low-density non-crystalline InGaZnO4 (mass density 5.53 g/cm³), O atom (bonded to 5 Zn at 2.00 to 2.31 Å), quenched, defect-free, sample ID 4 | HSE06 on r2SCAN geometries (remark: such values missed their lab check; a learned potential made the glass) | quadrupole coupling C_Q of ¹⁷O: 2.87 MHz